Calculated properties

one Mo atom on free-standing monolayer 1H-MoS$_{2}$ with one S vacancy in the top face, under 4% biaxial tensile strain, where it lands from below / r2SCAN+rVV10 (remark: this method missed its lab check) / height above the sheet's mid-plane -1.15 Å
hydroxylated α-cristobalite SiO$_{2}$(101) (single silanols, 4.9 OH/nm²), Hf atom (in C6H17HfN2O; bonded to O and 2 N, and to 2 O of the surface) of the adsorbed product of the step O-Hf(NEtMe)3* + H2O → O-Hf(NEtMe)2(OH)* + HNEtMe (earlier: Hf(NEtMe)4 binds at O-H and loses NEtMe as HNEtMe), coverage 0.61 per nm² / r2SCAN on r2SCAN+rVV10 geometries (remark: the product may have lower forms) / Bader charge of Hf (ground state) 2.47 e / Bader charge of Hf (with the core hole, counting its charge) 2.53 e / adsorbate's gain of Bader electrons with the core hole (which overstates the charge transfer) 0.21
chlorine-covered silicon (001)-2×1 surface containing rebonded SB steps, reaction Si2H6(g) + Cl* → SiH3* + SiH3Cl(g) (exchange with a surface group; the two bonds swap partners) at a surface Si atom that is rebonded to a step, 4.73 nm² cell / transition-state theory on HSE06-D3(BJ)//r2SCAN+rVV10 with a CCSD(T) cluster correction (remark: not checked against measurements) / log10 of the rate constant of crossing the barrier in s⁻¹ (from the adsorbed state, 800 °C) 0.2 / log10 of the rate constant of crossing the barrier in s⁻¹ (from the adsorbed state, 1000 °C) 2.0
the reaction SiClF2* → SiClF* + F* on Si-terminated TaSi2(10-12) / harmonic transition-state theory on r2SCAN+rVV10//rev-vdW-DF2 (remark: the same calculation in rev-vdW-DF2 missed its lab check on barriers; a lower minimum than the products' lies just after the saddle) / log10 of the backward rate constant in s⁻¹ (300 °C, per site at unit coverages) 13.1
the gas-phase dissociative ionization e⁻ + cyclohexene → C6H9⁺ (SMILES [CH]1C=CCCC1) + H + 2 e⁻ / B2GP-PLYP-D3(BJ)//ωB97X-D3(BJ) (remark: this method's mean absolute error is over its lab check's limit) / thermochemical threshold energy at 0 K 10.36 eV
Sn on S's site in free-standing monolayer 2H-WS2 / r2SCAN+rVV10 + spin-orbit coupling (remark: such values missed their lab check) / transition level above valence band (-1/-2) 2.19 eV / transition level below conduction band (-1/-2) -0.48 eV / transition level relative to the vacuum level (-1/-2) -3.53 eV
gas-phase reaction Pd(PMe3)2 → Pd(PMe3) + PMe3 / ωB97M(2)//PBE0-D3(BJ) (remark: not checked against measurements) / bond dissociation enthalpy at 298 K 167.8 kJ/mol
heavily O-doped GaN (P6₃mc) at a doping level of 6.1×10²⁰ cm⁻³ (1.39% of N replaced), periodic array of neutral dopants, at the undoped r2SCAN lattice, no spin-orbit coupling / TASK on r2SCAN geometries (remark: the same calculation in HSE06 missed its lab check) / rise of the absorption edge (undoped host with as many electrons in rigid bands) 1.070 eV / optical effective mass (undoped host with as many electrons in rigid bands) 0.363 m_e / unscreened plasma energy (undoped host with as many electrons in rigid bands) 1.52 eV
acid dissociation [Al(C$_{2}$H$_{6}$O$_{7}$P$_{2}$)(H$_{2}$O)$_{5}$]⁺(aq) ⇌ [Al(C$_{2}$H$_{5}$O$_{7}$P$_{2}$)(H$_{2}$O)$_{4}$](aq) + H$_{2}$O + H⁺(aq), ligand, in any protonation state: 1-hydroxyethane-1,1-diphosphonate / PBE0-D3(BJ)/SMD//B3LYP-D4 with no outer waters and a literature proton hydration energy (remark: the same calculation in ωB97M-V/SMD missed its lab check; the method's mean absolute error on like measurements is 4.1 log units) / pKa at 25 °C -0.6
amorphous In-Ga-Zn oxide (In:Ga:Zn = 4:1:1), In atom (bonded to 5 O; to 6 O without the defect; 3.97 Å from the defect) (the higher in shift of 2 such) at an O vacancy (charge +2; the missing O was bonded to 2 In and 2 Ga; nearest metals Ga at 2.2 Å, In at 2.3 Å, In at 2.5 Å, Ga at 2.8 Å and Zn at 3.3 Å) / r²SCAN (remark: not checked against measurements; a learned potential made the glass; includes a lasting rearrangement of the glass; without the cell's charged background, about 0.2 eV higher per unit of positive charge; with the core hole its sign may differ) / initial-state In 1s binding-energy shift (relative to its element's mean in the defect-free film) 0.15 eV / initial-state In 1s binding-energy shift (relative to the same atom without the defect) 0.23 eV
adsorbed CH$_{3}$C(CH)NC on Ni/Si-terminated NiSi(111) / optB88-vdW//rev-vdW-DF2 (remark: the same calculation in rev-vdW-DF2 missed its lab check; the surface itself rearranges) / formation energy (against CH4(g), NH3(g) and H2(g)) 4.70 eV
bare (100) face of W, one impact of a neutral 15 eV He atom, incident along the normal, on a line that passes 1.63 Å from W at the top and 1.06 Å from W 1.5 Å below the top, slab at 0 K, at the moment of the greatest force on the projectile / RPBE on r2SCAN geometries (remark: not checked against measurements; one trajectory, not a mean) / potential energy (relative to the slab at rest and the projectile far away) 13.43 eV